Calculated properties

IrPt2 intermetallic [P-3m1, No. 164] / HSE06 / calculated VBM–CBM gap 0.00 eV
CaPS3, neutral V_P in a sheet, 40-atom supercell, referenced to the pure elements / LDA (remark: doubtful: it includes the strain energy of another functional's geometry) / ΔE_f 3.83 eV
CoNiCu3Al5 intermetallic [P4mm, No. 99], (110) surface plane, 6.2 Å thick / HSEsol (remark: doubtful: it includes the strain energy of another functional's geometry) / specific surface energy 1.54 J m-2
Ti8NiIrCo2 intermetallic [I4/mmm, No. 139] / PBEsol (remark: doubtful) / largest single-site spin moment (m_max) 0.323 Bohr magnetons
WRh2 intermetallic [Pnma, No. 62], (010) surface plane, 4.3 Å thick / r²SCAN / average nearest-neighbor distance 2.533 Å / slab thickness between the outermost nuclei 2.272 Å / min. internuclear distance 2.525 Å
TaPt4 intermetallic [I4/m, No. 87], (001) surface plane, 11.7 Å thick / HSE06 / calculated VBM–CBM gap 0.00 eV
K2LaO6I [Fm-3m, No. 225], neutral V_I, calculated in a cell of 40 atoms / r²SCAN / total magnetization of the cell 1 Bohr magnetons / largest single-site spin moment (m_max) 0.068 Bohr magnetons
Pd3ZnIn2 intermetallic [P4/mmm, No. 123], (101) surface plane, 12.0 Å thick / HSE06 (remark: doubtful: it includes the strain energy of another functional's geometry) / specific surface energy 1.31 J m-2
MgCrAlO4 spinel [Imma, No. 74] / r²SCAN / volume per atom 9.8 Å3/atom
BaAg2InSe4 (barium silver indium selenide) [I-42m, No. 121], (100) surface plane, 10.8 Å thick / HSE06 (remark: doubtful: it includes the strain energy of another functional's geometry) / specific surface energy 0.35 J m-2
CoAuSn4 intermetallic [R-3m, No. 166], (10-10) surface plane, 7.7 Å thick / SevenNet-0 (machine-learned potential) / specific surface energy 0.55 J m-2
double perovskite La2FeCoO6 [R-3, No. 148] / PBEsol / formation energy -2.42 eV/atom
YNbSi [I4/mmm], (100) surface, 7.9 Å film / PET-OMat-S (machine-learned potential) / specific surface energy 1.67 J m-2
CaIrCoSi2 [I-4m2], (100) surface, 5.9 Å film / r²SCAN / WF 4.25 eV
HfCo2Al5 [I4/mmm] / HSE03 / density of states N(E) averaged over approximately E_F ± 0.4 eV 0.271 states/eV per atom
Cs3HSe2O8 phase III, Rb_Cs (9-fold site), on 1 of 6 sublattice sites / PBEsol+D3(BJ) (remark: doubtful: it includes the strain energy of another functional's geometry) / substitutional energy 0.31 eV
Li8Pb3 intermetallic [C2/m, No. 12], (110) surface plane, 4.0 Å thick / HSE06 / calculated VBM–CBM gap 0.00 eV
RuIr intermetallic [I41/amd, No. 141], (110) surface plane, 5.4 Å thick / r²SCAN / specific surface energy 3.15 J m-2
Ti3Ru2 intermetallic [P4/mmm, No. 123], neutral Ti_Ru (site 2 of 2), calculated in a cell of 40 atoms / BEEF-vdW / density of states N(E) averaged over approximately E_F ± 0.4 eV 0.727 states/eV per atom
Zr2IrP (zirconium iridium phosphide) [P21/m, No. 11], (001) surface plane, 7.1 Å thick / PET-OMat-S (machine-learned potential) / specific surface energy 1.48 J m-2
Pt5Ge2 (platinum germanide) [C2/c, No. 15], (110) surface plane, 9.9 Å thick / HISS / density of states N(E) averaged over approximately E_F ± 0.2 eV 0.355 states/eV per atom
Mg2GeO4 [Pbam], (010) surface, 9.0 Å film / HSE06 / valence band maximum below the vacuum level 7.57 eV
9R-barium ruthenate, Y_Ba (site 2 of 2), on 1 of 6 sublattice sites / LDA / density of states N(E) averaged over approximately E_F ± 0.4 eV 0.575 states/eV per atom
In4Ga2PAs5 [Pm, No. 6] / PET-MAD-S 1.6 (machine-learned potential) / bulk modulus B 59 GPa
Ta5Ni8 intermetallic [R-3m, No. 166] / EAM (force field) / elastic stiffness c11 208.7 GPa / elastic stiffness c12 126.3 GPa / elastic stiffness c13 93.61 GPa / elastic stiffness c33 213.3 GPa / elastic stiffness c44 -55.92 GPa
LaPtPdAl2 [P4/nmm], neutral Pt vacancy, 30-atom cell / r²SCAN / density of states N(E) averaged over approximately E_F ± 0.4 eV 0.645 states/eV per atom
CoNiCu4 [Cm], (010) surface, 6.1 Å film / PBEsol / specific surface energy 2.16 J m-2
CdZn3Se3Te [R3m, No. 160] / SCAN0 / calculated VBM–CBM gap 2.72 eV
SrCu7O12 (strontium copper oxide) [Im-3, No. 204], F_O, on 1 of 24 sublattice sites / r²SCAN / a 7.273 Å / mean distance between the dopant and its 3 nearest neighbours 2.011 Å / relative change in volume per atom 0.800 %
Sr3YZn4 [P4/mmm], (110) surface, 13.2 Å film / r²SCAN / WF 2.96 eV
ZrNi2Si (zirconium nickel silicide) [P63/mmc, No. 194] / LDA (remark: doubtful: it includes the strain energy of another functional's geometry) / formation energy -0.77 eV/atom
CsK2AsO4 [I-42m, No. 121] / PBEsol / bulk modulus B 34 GPa